Calculated properties

When Rb<sub>2</sub>BiF<sub>6</sub> in P2<sub>1</sub>/c, No. 14 is calculated with r²SCAN, the V/N is 20.4 Å³ per atom.

We ran r²SCAN on ThOs<sub>4</sub>As<sub>12</sub> in Im-3, No. 204 (evaluated at temperature T = 600 K) and found that its lattice heat conductivity is 2.8 W m⁻¹ K⁻¹, its lattice thermal conductivity at a crystallite size of 100 nm is 2.1 W m⁻¹ K⁻¹, its lattice component of thermal diffusivity is 1.3 mm²/s and its heat-capacity-weighted mean anharmonic linewidth relative to frequency (%) is 1.7.

When epsilon1-Cu<sub>3</sub>Ge is calculated with r²SCAN, the real part ε<sub>1</sub> of the complex permittivity for 633 nm light is -0.49.

When the 193Ir Mössbauer spectrum of IrZnB in P21/m is calculated with r²SCAN, the quadrupole splitting ΔE<sub>Q</sub> of Ir is -3.88 mm/s, the V<sub>zz</sub> at the Ir nucleus is -22.9 ×10²¹ V/m² and the EFG asymmetry parameter η at the Ir site is 0.79.

We ran r²SCAN+rVV10 shifted to the HSE06 gap on C<sub>10</sub>H<sub>9</sub>BrO<sub>2</sub> in P-1, No. 2 and found that its Abbe number is 6.2.

We ran GW (G0W0@r²SCAN) on Y<sub>3</sub>Cu<sub>3</sub>Sb<sub>4</sub> in I-43d, No. 220 and found that its calculated minimum direct band gap is 0.70 eV, its calculated E<sub>g</sub>^SOC is 0.56 eV and its calculated E<sub>g</sub>^dir (with SOC) is 0.61 eV.

We ran r²SCAN on NiAu2 in I4/mmm and found that its V<sub>zz</sub> at the Au nucleus is 2.66 ×10²¹ V/m² and its EFG asymmetry parameter η at the Au site is 0.16.

We ran r²SCAN on a-Bi<sub>0.53</sub>Ba<sub>0.31</sub>Hf<sub>0.16</sub>O<sub>x</sub> (remark: a learned potential made the glass) and found that its ε(0) is 18.178.

When GdBrF<sub>2</sub> in R-3m, No. 166 is calculated with r²SCAN + SOC, the magnetocrystalline anisotropy K is -0.60 MJ/m³ and the magnetic anisotropy ΔE is -0.27 meV per magnetic atom.

When CsCrP<sub>2</sub>S<sub>7</sub> in C2, No. 5 (evaluated at temperature T = 600 K) is calculated with r²SCAN, the third-order force as a percentage of the second-order force for classical thermal displacements is 24, the percent 4-phonon contribution to τ⁻¹ of heat-carrying phonons is 32 and the 100 × κ<sub>C</sub>/(κ<sub>P</sub> + κ<sub>C</sub>) is 43.

We ran r²SCAN + SOC on TlMnVF6 in C2 and found that its orbital moment μ<sub>L</sub> of Mn for b-axis magnetisation is 0.002 μ_B, its orbital moment of Mn with magnetisation in the [−0.17 0 1] direction is 0.002 μ_B and its orbital moment of V with magnetisation in the [−0.17 0 1] direction is -0.036 μ_B.

When Mn substituting for Zn (MnZn) in Cd<sub>2</sub>ZnTe<sub>2</sub>Se in Cmc2<sub>1</sub>, No. 36 (growth conditions giving the lowest defect formation energy) is calculated with r²SCAN+rVV10 with HSE06 band edges (remark: further charges may be stable), the defect formation energy ΔH<sub>D</sub>,q (q = +2, E<sub>F</sub> = E<sub>V</sub>) is 0.69 eV, the defect formation energy ΔH<sub>D</sub>,q (q = +1, E<sub>F</sub> = E<sub>V</sub>) is 0.29 eV and the defect formation energy ΔH<sub>D</sub>,q (q = 0, E<sub>F</sub> = E<sub>V</sub>) is 0.10 eV.

We ran HSE on K6CdF12 in R-3 and found that its maximum absolute local magnetic moment on F (atomic-sphere integration) is 0.49 μ_B and its maximum absolute local magnetic moment on Cd (atomic-sphere integration) is 0.21 μ_B.

We ran r²SCAN + SOC on Cs<sub>2</sub>MnSe<sub>3</sub> in Cmcm, No. 63 and found that its orbital moment μ<sub>L</sub> of Mn for b-axis magnetisation is 0.011 μ_B.

We ran r²SCAN+rVV10 on Rb<sub>2</sub>HgPdCl<sub>6</sub> in I4/mmm, No. 139 and found that its V<sub>zz</sub> at the Hg nucleus is -44.4 ×10²¹ V/m² and its EFG asymmetry parameter η at the Hg site is 0.00.

When CrRh<sub>2</sub>Ir in Amm2, No. 38 is calculated with r²SCAN + SOC, the orbital moment of Ir with magnetisation in the [1 0 −0.19] direction is 0.042 μ_B and the orbital moment μ<sub>L</sub> of Ir for b-axis magnetisation is 0.028 μ_B.